Calculated properties

harmonic transition-state theory on RPBE//rev-vdW-DF2 run on surface reaction between Al(CH3)2* and MoO2Cl2* giving Al(CH3)2Cl* and MoO2Cl* on molybdenum (111) (remark: a lower minimum lies just before the saddle) finished: log10(kf/s⁻¹) at 200 °C, per site at unit coverages = 11.3, log10(kf/s⁻¹) at 300 °C, per site at unit coverages = 11.5, log10(kf/s⁻¹) at 400 °C, per site at unit coverages = 11.6
harmonic transition-state theory on r2SCAN+rVV10//rev-vdW-DF2 run on loss of one H atom from adsorbed CH3CH2CH2C to the Ru(10-11) surface, leaving CH3CH2CHC* and H* (remark: the same calculation in rev-vdW-DF2 missed its lab check on barriers) finished: log10 of the rate constant of the forward reaction in s⁻¹ at 200 °C = 8.6, log10 of the rate constant of the forward reaction in s⁻¹ at 300 °C = 9.4, log10 of the rate constant of the forward reaction in s⁻¹ at 400 °C = 10.0, log10 kb (s⁻¹ per site, unit coverages) at 300 °C = 7.3
harmonic transition-state theory on RPBE//rev-vdW-DF2 run on dissociation step *CH2CCCH → *CH2CC + *CH on the (211) facet of Rh finished: log10 of the rate constant of the forward reaction in s⁻¹ at 200 °C = 0.8, log10 of the rate constant of the forward reaction in s⁻¹ at 300 °C = 2.9, log10 of the rate constant of the forward reaction in s⁻¹ at 400 °C = 4.5, log10 kb (s⁻¹ per site, unit coverages) at 300 °C = -2.9
harmonic transition-state theory on r2SCAN+rVV10//rev-vdW-DF2 run on Ta(NH2)(HI)(ads) → Ta(NH2)(ads) + HI(ads) on ε-TaN(10-11) (N termination) (remark: the same calculation in rev-vdW-DF2 missed its lab check on barriers) finished: log10 of the rate constant of the forward reaction in s⁻¹ at 200 °C = 10.1, log10 of the rate constant of the forward reaction in s⁻¹ at 300 °C = 10.7, log10 of the rate constant of the forward reaction in s⁻¹ at 400 °C = 11.2, log10 kb (s⁻¹ per site, unit coverages) at 300 °C = 9.3
harmonic transition-state theory on r2SCAN+rVV10//rev-vdW-DF2 run on the reaction SiCl2CH3* → SiClCH3* + Cl* on Si-terminated hexagonal MoSi2(10-11) (remark: the same calculation in rev-vdW-DF2 missed its lab check on barriers) finished: log10 of the rate constant of the forward reaction in s⁻¹ at 200 °C = 9.4, log10 of the rate constant of the forward reaction in s⁻¹ at 300 °C = 9.9, log10 of the rate constant of the forward reaction in s⁻¹ at 400 °C = 10.2, log10 kb (s⁻¹ per site, unit coverages) at 300 °C = 3.4
harmonic transition-state theory on RPBE//rev-vdW-DF2 run on loss of one F atom from adsorbed IrF6 to the Ir(111) surface, leaving IrF5* and F* finished: log10 of the rate constant of the forward reaction in s⁻¹ at 200 °C = 7.4, log10 of the rate constant of the forward reaction in s⁻¹ at 300 °C = 8.3, log10 of the rate constant of the forward reaction in s⁻¹ at 400 °C = 8.9, log10 kb (s⁻¹ per site, unit coverages) at 300 °C = 5.3, log10 of the fraction of gas-phase collisions with the surface that lead to reaction at 300 °C = 0.0
harmonic transition-state theory on r2SCAN+rVV10//rev-vdW-DF2 run on the reaction WOI4* → WI4* + O* on Si-terminated tetragonal WSi2(112) (remark: the same calculation in rev-vdW-DF2 missed its lab check on barriers; the surface itself rearranges; only an estimate, as no saddle converged) finished: log10 of the rate constant of the forward reaction in s⁻¹ at 200 °C = 4.6, log10 of the rate constant of the forward reaction in s⁻¹ at 300 °C = 6.0, log10 of the rate constant of the forward reaction in s⁻¹ at 400 °C = 7.0, log10 kb (s⁻¹ per site, unit coverages) at 300 °C = 4.2, log10 of the fraction of gas-phase collisions with the surface that lead to reaction at 300 °C = 0.0
harmonic transition-state theory on RPBE//rev-vdW-DF2 run on the reaction Me-amd* + N2H4* → HMe-amd* + NH2NH* on Ni(111), HMe-amd: N,N'-dimethylacetamidine, Me-amd: N,N'-dimethylacetamidinate finished: log10(kf/s⁻¹) at 200 °C, per site at unit coverages = 1.8, log10(kf/s⁻¹) at 300 °C, per site at unit coverages = 3.4, log10(kf/s⁻¹) at 400 °C, per site at unit coverages = 4.6, log10 kb (s⁻¹ per site, unit coverages) at 300 °C = 6.1
harmonic transition-state theory on r2SCAN+rVV10//rev-vdW-DF2 run on the reaction Co(CO)4* → Co(CO)3* + CO* on Al/Co-terminated CoAl(110) (remark: the same calculation in rev-vdW-DF2 missed its lab check on barriers; it probably has a faster way to split; no saddle, as the path falls straight to the products; the slab's lower magnetic state isn't used) finished: log10 of the rate constant of the forward reaction in s⁻¹ at 200 °C = 11.5, log10 of the rate constant of the forward reaction in s⁻¹ at 300 °C = 11.7, log10 of the rate constant of the forward reaction in s⁻¹ at 400 °C = 11.8, log10 kb (s⁻¹ per site, unit coverages) at 300 °C = 3.3, log10 of the fraction of gas-phase collisions with the surface that lead to reaction at 300 °C = 0.0
harmonic transition-state theory on rev-vdW-DF2 run on the reaction Al(acac)I* → AlI* + acac* on Al/Sc-terminated Al3Sc(111), acac: acetylacetonate (remark: this method missed its lab check on barriers; DFT didn't follow the whole path) finished: log10 of the rate constant of the forward reaction in s⁻¹ at 200 °C = 4.6, log10 of the rate constant of the forward reaction in s⁻¹ at 300 °C = 6.3, log10 of the rate constant of the forward reaction in s⁻¹ at 400 °C = 7.5, log10 kb (s⁻¹ per site, unit coverages) at 300 °C = 7.9
harmonic transition-state theory on rev-vdW-DF2 run on the reaction NH3* → NH2* + H* on Si-terminated TiSi(210) (axes b < c < a) (remark: this method missed its lab check on barriers) finished: log10 of the rate constant of the forward reaction in s⁻¹ at 200 °C = 0.9, log10 of the rate constant of the forward reaction in s⁻¹ at 300 °C = 3.0, log10 of the rate constant of the forward reaction in s⁻¹ at 400 °C = 4.4, log10 kb (s⁻¹ per site, unit coverages) at 300 °C = 5.0, log10 of the fraction of gas-phase collisions with the surface that lead to reaction at 300 °C = -2.6
harmonic transition-state theory on rev-vdW-DF2 run on dissociation of adsorbed AlFI into adsorbed AlF and I on the Al/Ni-terminated NiAl(110) surface (remark: this method missed its lab check on barriers) finished: log10 of the rate constant of the forward reaction in s⁻¹ at 200 °C = 11.2, log10 of the rate constant of the forward reaction in s⁻¹ at 300 °C = 11.5, log10 of the rate constant of the forward reaction in s⁻¹ at 400 °C = 11.7, log10 kb (s⁻¹ per site, unit coverages) at 300 °C = 10.4